First-principles data

At the DFT-HSE06 level, a Mn_Ag center in orthorhombic AgCu2PS4 in Pmn21 (1 in every 4 substituted) shows a computed max. energy gap near E_F of 1.536 eV, a computed highest occupied to lowest unoccupied eigenvalue gap of 0.557 eV, a total spin moment m_s of the cell of 4 Bohr magnetons and a largest single-site spin moment (m_max) of 4.206 Bohr magnetons.